First-principles data

ωB97M-V/SMD//B3LYP-D4 run on third transition state in the aqueous cleavage of the Ge-Ge bond of Ge(OH)-Ge at a corner of a ten-atom cage cut from germanium and capped with H, as on a (111) face (a cluster model of germanium) by HF2⁻, 3 further explicit waters, etchant at 1 mol/L, associative path; at this point: 2 H transfers finished: Wiberg bond index (WBI) for the Ge-Ge bond to the departing group = 0.05, IAO net charge q(Ge) of the central atom = 0.90 e, intrinsic atomic orbital (IAO) charge of the departing germanium = -0.31 e